a Si vacancy with N in place of C beside it near the interface of SiO2 on the polar faces of 4H-SiC, 3.2 Å into the 4H-SiC from interface 1, the Si face, (0001), of 4H-SiC against SiO2; r2SCAN meta-GGA (remark: one site in one model; a metastable level in HSE06; the defect moves or rebonds away from this site; includes a wider rearrangement of the stack; its rebonding leaves an atom further out short of a bond; the same calculation in HSE06 missed its lab check); trap energy ET − EV for the +3/+2 transition, with EV of 4H-SiC 0.14 eV; trap energy ET − EV for the +2/+1 transition, with EV of 4H-SiC 0.26 eV
a Si vacancy near the interface of Al2O3 on 4H-SiC(0001), 0.8 Å into the 4H-SiC from interface 1, the Si face, (0001), of 4H-SiC against Al2O3, at a site bonded to 3 C + 1 O; HISS (remark: one site in one model; a metastable level in HSE06; the defect moves or rebonds away from this site; a broken-symmetry spin state; the same calculation in HSE06 missed its lab check); trap energy ET − EV for the +1/0 transition, with EV of 4H-SiC 2.61 eV